* HfCu₂Se₃ (space group P2₁/m): optB88-vdW CBM effective mass 0.58 m₀
* Ti₇WSi₅Ge₃ (space group Pm): DFT (PBEsol) a-axis lattice constant 7.521 angstrom, cell parameter along the b axis 3.542 angstrom, lattice constant c 8.847 angstrom